We ran DFT-LDA on Ca₂CdAsSb (space group Cmc2₁) and found that its atomic volume is 26.1 Å^3/atom. When Ti₂TaSi₆ (space group C222) is calculated with GGA-PBEsol, the density of electronic states g(E) within roughly 0.2 eV on either side of the Fermi level is 0.298 states/eV per atom, the shear modulus (VRH average) is 140.9 GPa, the aggregate Young's modulus Y (VRH) is 331.0 GPa, the Poisson's ratio ν_H in the Hill approximation is 0.174, the longitudinal acoustic velocity (polycrystalline average) is 7.795 km/s and the transverse sound velocity v_t of the polycrystalline aggregate is 4.896 km/s. We ran r²SCAN on HfZr₂MoN₄ (space group P2/m) and found that its calculated E_g is 0.00 eV. When InGa₂Sb₃ (space group Cmc2₁) is calculated with PET-OMAD-S (machine-learned potential), the ΔE_f is -0.10 eV per atom. We ran MACE-MPA-0 (machine-learned potential) on CaInO2Cl (space group C2/m) and found that its ΔE_f is -2.24 eV per atom. When ZrNb₅C₆ (space group P4/mmm) is calculated with PET-MAD-S 1.6 (machine-learned potential), the atomic volume is 11.6 Å^3/atom. We ran DFT-LDA on NiAgIn (space group Imma) (remark: doubtful: it includes the strain energy of another functional's geometry) and found that its ΔE_f is 0.12 eV per atom. When LaAgOS (space group Cmme) is calculated with GGA-PBEsol, the bulk modulus B is 80 GPa. We ran HSE on Ti4PSb3 (space group Cmmm) and found that its density of electronic states g(E) within roughly 0.2 eV on either side of the Fermi level is 0.365 states/eV per atom. We ran DFT-LDA on Hf₂TaSe₃Te₃ (space group P3m1) and found that its density of electronic states g(E) within roughly 0.2 eV on either side of the Fermi level is 0.430 states/eV per atom. When LaPdSi (space group I4₁md) (+1.5% uniaxial deformation along [110]) is calculated with r²SCAN, the lattice parameter a is 4.302 Å, the cell length c is 14.61 Å, the density is 6.716 g/cm3, the mean nearest-neighbor separation is 2.708 Å, the minimum first-shell coordination distance d_min of La is 3.206 Å and the longest La bond length in the first coordination shell is 3.327 Å. When Ta₂W₂CN₃ (space group Pmm2) is calculated with GGA-PBEsol, the density of electronic states g(E) within roughly 0.2 eV on either side of the Fermi level is 0.305 states/eV per atom, the shear modulus (VRH average) is 228.2 GPa, the aggregate Young's modulus Y (VRH) is 569.6 GPa, the Poisson's ratio ν_H in the Hill approximation is 0.248, the longitudinal acoustic velocity (polycrystalline average) is 6.589 km/s and the transverse sound velocity v_t of the polycrystalline aggregate is 3.815 km/s. We ran MS-B86bl on Zr3ScIn2Al2 (space group I4mm) and found that its atomic volume is 20.7 Å^3/atom. When NbRuSi (space group P-6m2) (+3% biaxial strain in the (10-10) plane) is calculated with MS1, the atomic volume is 15.2 Å^3/atom. We ran GGA-PBEsol on LiFeSn₂O₆ (space group R3) (remark: not the ground state) and found that its bulk modulus B is 136 GPa. When RbAuH₂I₄ (space group I222) is calculated with HSE, the minimum optical phonon frequency ω_min at the Γ point (imaginary modes negative) is -76.04 cm-1.